First-principles data

formula; functional; remark; result
BeHfO3/InGaAs2 interface; r2SCAN with hybrid band edges; "a learned potential made the glass; this method failed its lab check"; "electron barrier 3.281 eV; hole barrier 2.743 eV"
interface of Al0.8125Ga0.1875P with GaP, pseudomorphic on Al0.375Ga0.625P(001); HSE06 + spin-orbit coupling; -; "electron barrier from the first layer into the second 0.460 eV; hole barrier from the first layer into the second -0.497 eV; calculated first layer's gap 2.227 eV; calculated second layer's gap 2.190 eV"
AlSmO3/4H-SiC interface; r2SCAN with hybrid band edges; "a learned potential made the glass; this method failed a lab check: barrier for electrons; 4f levels left out"; electron barrier 0.73 eV
ZrO2/Cr3Si interface; DFT-r2SCAN; a learned potential made the glass; "work function of the parted electrode 4.218 eV; unrelaxed work of separation 1.739 J/m²"